A Zn atom (bonded to 4 O; 3.02 Å from the defect) at interstitial H (charge -1; as a hydroxyl; nearest metals Ga at 2.3 Å, Ga at 2.6 Å, In at 2.9 Å, Ga at 2.9 Å and Zn at 3.0 Å) in amorphous InGaZnO4 (cooled at 270 K/ps) was studied in HSE06 on r2SCAN geometries (remark: such values missed their lab check; a learned potential made the glass; metals trap two of the electrons, and in HSE06 such forms are almost never as stable as charge +1; includes a lasting rearrangement of the glass), where its quadrupole coupling C_Q of ⁶⁷Zn equals -22.5 MHz.
A Zn atom (bonded to 3 O; to 4 O without the defect; 2.64 Å from the defect) at an O vacancy (charge +2; the missing O was bonded to 1 Ga and 2 Zn; nearest metals Zn at 2.3 Å, Zn at 2.6 Å, Zn at 2.7 Å, Zn at 2.7 Å and Ga at 3.1 Å) in amorphous ternary oxide containing gallium and zinc in a mole ratio of 1 to 5 was studied in LAK on r2SCAN geometries (remark: such values missed their lab check; a learned potential made the glass; includes a lasting rearrangement of the glass), where its quadrupole coupling C_Q of ⁶⁷Zn equals 54.4 MHz.
Within r2SCAN meta-GGA, a Zn atom (bonded to 4 O; 3.79 Å from the defect) at an O vacancy (charge 0; the missing O was bonded to 1 Ga and 3 Zn; nearest metals Zn at 1.4 Å, Zn at 1.6 Å, Zn at 2.0 Å, Ga at 2.5 Å and Zn at 2.9 Å) in a-InGaZnO (In:Ga:Zn = 1:3:6) (remark: such values missed their lab check; a learned potential made the glass) is found to have a quadrupole coupling C_Q of ⁶⁷Zn of 37.9 MHz and a field-gradient asymmetry η of 0.89.
A Zn atom (neighbours O at 1.94, 1.98 and 2.01 Å; H at 1.64 Å; nearest metal Zn at 2.90 Å; 1.64 Å from the defect) at an O vacancy holding one H (charge +1; as H on metal; the missing O was bonded to 2 In and 1 Zn; nearest metals Zn at 1.8 Å, In at 2.1 Å, Zn at 2.7 Å, In at 2.7 Å and Zn at 2.9 Å) in amorphous ternary oxide containing indium and zinc in a mole ratio of 1 to 3 was studied in r2SCAN meta-GGA (remark: such values missed their lab check; a learned potential made the glass; includes a lasting rearrangement of the glass; the sign means little, as η is near 1), where its quadrupole coupling C_Q of ⁶⁷Zn equals 13.4 MHz and its field-gradient asymmetry η equals 0.92.
Within r2SCAN with semicore states, a Zn atom (bonded to 4 O at 1.88 to 2.15 Å) in a-InGaZnO (In:Ga:Zn = 4:2:3) (defect-free, melt-quenched sample 5) (remark: such values missed their lab check; a learned potential made the glass) is found to have a quadrupole coupling C_Q of ⁶⁷Zn of -30.6 MHz.
Within LAK on r2SCAN geometries, a Zn atom (bonded to 4 O at 1.98 to 2.00 Å) in amorphous ternary oxide containing indium and zinc in a mole ratio of 1 to 1 (defect-free, melt-quenched sample 2) (remark: such values missed their lab check; a learned potential made the glass) is found to have a quadrupole coupling C_Q of ⁶⁷Zn of -8.7 MHz.
A Zn atom (bonded to 4 O; 3.90 Å from the defect) at an O vacancy holding two H (charge 0; as two H on metals; the missing O was bonded to 2 Ga and 1 Zn; nearest metals Zn at 1.9 Å, Ga at 1.9 Å, Ga at 2.1 Å, Ga at 3.0 Å and Ga at 3.1 Å) in a-InGaZnO (In:Ga:Zn = 1:1:4) was studied in LAK on r2SCAN geometries (remark: such values missed their lab check; a learned potential made the glass; includes a lasting rearrangement of the glass; the sign means little, as η is near 1), where its quadrupole coupling C_Q of ⁶⁷Zn equals -10.0 MHz.
Within r2SCAN meta-GGA, a Zn atom (bonded to 4 O at 1.94 to 2.17 Å) in a-InGaZnO (In:Ga:Zn = 1:3:2) (defect-free, melt-quenched sample 2) (remark: such values missed their lab check; a learned potential made the glass) is found to have a quadrupole coupling C_Q of ⁶⁷Zn of 32.3 MHz and a field-gradient asymmetry η of 0.33.